Calculated properties

An atomically thin sheet of NbTe₂ was studied in GGA-PBEsol, where its E_vac − EF equals 5.1 eV.
An atomically thin sheet of WTaTe₄ (+2% biaxial strain in its plane) was studied in GGA-PBEsol, where its E_vac − EF equals 4.9 eV.
Within DFT-LDA, an atomically thin sheet of WNbS₄ (+1% uniaxial strain in its plane, at right angles to a shortest lattice vector) is found to have an E_vac − EF of 6.2 eV.
Within r²SCAN, an atomically thin sheet of VMo₂S₄Se₂ (remark: doubtful) is found to have an E_vac − EF of 5.6 eV.
Within WC, an atomically thin sheet of CoO₂ (+3.2% uniaxial strain in its plane, at right angles to a shortest lattice vector, other dimensions held) is found to have an E_vac − EF of 7.7 eV.
An atomically thin sheet of Ga₂ScSb₃Te₉ was studied in GGA-PBEsol (remark: doubtful), where its E_vac − EF equals 5.1 eV.
Within GGA-PBEsol, an atomically thin sheet of WNbTe₄ (+3% uniaxial strain along a shortest lattice vector, other dimensions held) is found to have an E_vac − EF of 5.1 eV.
An atomically thin sheet of MoTaS₄ (+0.5% uniaxial strain in its plane, at right angles to a shortest lattice vector) was studied in GGA-PBEsol, where its E_vac − EF equals 6.0 eV.
An atomically thin sheet of ReTiS₄ was studied in GGA-PBEsol, where its E_vac − EF equals 5.8 eV.
An atomically thin sheet of W₂Ta₂S₄Te₃Se was studied in GGA-PBEsol (remark: doubtful), where its E_vac − EF equals 5.6 eV.
An atomically thin sheet of SnTaS₄ was studied in GGA-PBEsol, where its E_vac − EF equals 6.0 eV.
Within GGA-PBEsol, a sheet of RuOCl2 is found to have an E_vac − EF of 5.8 eV.
A sheet of HfSeTe was studied in DFT-LDA, where its E_vac − EF equals 5.0 eV.
Within GGA-PBE, an atomically thin sheet of HfVS₂Se₂ is found to have an E_vac − EF of 5.6 eV.
An atomically thin sheet of WTe₂ (+1% biaxial strain in its plane) was studied in GGA-PBEsol, where its E_vac − EF equals 4.5 eV.
Within GGA-PBEsol, a sheet of HfTiSe2Te2 (on the lattice of HfZrSe2Te2) (remark: doubtful) is found to have an E_vac − EF of 5.0 eV.